Calculated properties

At the r2SCAN+SOC level, a neutral La monovacancy (V<sub>La</sub>) in AgGa<sub>6</sub>La [No. 123] (32-atom host supercell) shows a near-Fermi-level density of states (DOS, window half-width ≈ 0.4 eV) of 0.294 states/eV per atom.

At the DFT (r2SCAN) level, Ag<sub>3</sub>Ca<sub>2</sub>CuNi<sub>6</sub> [No. 44] shows a near-Fermi-level density of states (DOS, window half-width ≈ 0.4 eV) of 0.985 states/eV per atom and a mixing energy relative to CaNi<sub>3</sub>Cu<sub>2</sub> and CaNi<sub>3</sub>Ag<sub>2</sub> in the P6/mmm structure of 10.41 meV/atom.

According to DFT-PBEsol, Be<sub>2</sub>P<sub>2</sub>Sr [No. 139] has a lowest zone-center optical phonon frequency (negative if imaginary) of 112.3 cm⁻¹.

At the hybrid DFT (HSE06) level, the (311) surface of NbIr3 [Pm-3m] (5.9 Å film) shows an E<sub>vac</sub> − E<sub>F</sub> of 4.5 eV.

According to SCAN+rVV10, a GaMgSc(10-10) slab [No. 194] (d<sub>slab</sub> = 12.3 Å) has an E<sub>vac</sub> − E<sub>F</sub> of 4.0 eV.

At the hybrid DFT (HSE06) level, a Br dopant on an O site (Br<sub>O</sub>) (site 1 of 2) in silicon(IV) oxide [No. 182] (1/24 substitution) shows an energy of substitution of 6.0 eV.

According to vdW-DF2, orthorhombic copper germanium selenide has a near-Fermi-level density of states (DOS, window half-width ≈ 0.4 eV) of 0.207 states/eV per atom.

At the hybrid DFT (HSE06) level, a MgScY<sub>2</sub>(110) slab [No. 99] (d<sub>slab</sub> = 12.4 Å) shows a near-Fermi-level density of states (DOS, window half-width ≈ 0.2 eV) of 1.124 states/eV per atom.

According to DFT (LDA), a neutral Cu-on-Ga antisite (Cu<sub>Ga</sub>) in Cu<sub>2</sub>GaMn [No. 123] (32-atom host supercell) has a near-Fermi-level density of states (DOS, window half-width ≈ 0.4 eV) of 0.526 states/eV per atom, a spin polarization P close to the Fermi level of -4.11 %, a total spin moment m<sub>s</sub> of the cell of 0.914 Bohr magnetons and a largest single-site spin moment (m<sub>max</sub>) of 3.198 Bohr magnetons.

At the DFT (LDA) level, AgMo<sub>5</sub> [No. 12] shows a near-Fermi-level density of states (DOS, window half-width ≈ 0.2 eV) of 0.668 states/eV per atom.

At the DFT (r2SCAN) level, Mo on the Ta site (MoTa) in orthorhombic TaNbCo3Cu [Amm2, #38] (1 in 6) shows a length of lattice vector a of 7.778 Å, a b-axis length of 4.726 Å, a lattice constant c of 8.227 Å, a mean distance between the dopant and its 16 nearest neighbours of 2.790 Å and a relative change in volume per atom of -0.280 %.

At the HISS level, the (110) surface of TaRuFeAl [F-43m] (12.7 Å film) (remark: doubtful: it includes the strain energy of another functional's geometry) shows an E<sub>surf</sub> of 3.6 J/m^2.

At the DFT (r2SCAN) level, a neutral Ge monovacancy (V<sub>Ge</sub>) (next to 1 Ni, 3 Pt and 6 Ti) in Ge<sub>4</sub>NiPt<sub>3</sub>Ti<sub>4</sub> [No. 38] (24-atom host supercell) (remark: doubtful) shows a total spin moment m<sub>s</sub> of the cell of 0.281 Bohr magnetons and a largest single-site spin moment (m<sub>max</sub>) of 0.079 Bohr magnetons.

At the hybrid DFT (HSE06) level, W substituting for Ti in ScTiIr [P31m] (1 in 9) shows an energy of substitution of 1.1 eV.

At the r2SCAN+rVV10 level, the (110) surface of WFePt2 [P4/mmm] (5.8 Å film) shows an E<sub>vac</sub> − E<sub>F</sub> of 4.9 eV.

According to DFT (r2SCAN), a neutral Y monovacancy (V<sub>Y</sub>) in CuMg<sub>3</sub>PtY<sub>3</sub>Zn [No. 143] (27-atom host supercell) has a near-Fermi-level density of states (DOS, window half-width ≈ 0.4 eV) of 0.735 states/eV per atom.

According to r2SCAN+SOC, CaLa4Au5 [P4/mmm] (remark: doubtful: it includes the strain energy of another functional's geometry) has an E<sub>form</sub> of -0.9 eV atom⁻¹.

At the DFT (r2SCAN) level, a neutral Mo monovacancy (V<sub>Mo</sub>) in ordered W<sub>2.5</sub>Mo<sub>0.5</sub>Al [No. 115] (32-atom host supercell) shows an average outward displacement of the defect's nearest neighbors of -0.007 Å and a largest displacement of a host atom of 0.096 Å.

According to hybrid DFT (HSE06), a neutral N vacancy (site 2 of 3) in Hf6N5 [C2/m] (33-atom cell, N-rich) (remark: doubtful: it includes the strain energy of another functional's geometry) has a defect formation enthalpy ΔH<sub>f</sub> of 3.4 eV.

According to DFT (r2SCAN), neutral H at an interstitial site (H<sub>i</sub>) in Ba<sub>5</sub>Sr<sub>4</sub> [No. 139] (27-atom simulation cell, Ba-rich chemical potentials) has a defect formation enthalpy ΔH<sub>f</sub> of -0.8 eV.

At the PET-OMAD-S (machine-learned potential) level, a neutral Zn vacancy (site 2 of 3) in Sr2Pd4Zn5 [Fmmm] (33-atom cell, from the pure elements) shows a defect formation enthalpy ΔH<sub>f</sub> of 1.3 eV.

At the optPBE-vdW level, a Hf<sub>2</sub>Nb<sub>2</sub>Zn(110) slab [No. 139] (d<sub>slab</sub> = 7.0 Å) shows an E<sub>vac</sub> − E<sub>F</sub> of 4.5 eV.

At the r2SCAN+SOC level, a Se<sub>2</sub>SnTa(11-20) slab [No. 187] (d<sub>slab</sub> = 10.2 Å) shows an E<sub>vac</sub> − E<sub>F</sub> of 4.2 eV.

According to DFT-PBEsol, a NiSc<sub>3</sub>Zn<sub>2</sub>(010) slab [No. 65] (d<sub>slab</sub> = 20.6 Å) has an E<sub>vac</sub> − E<sub>F</sub> of 4.0 eV.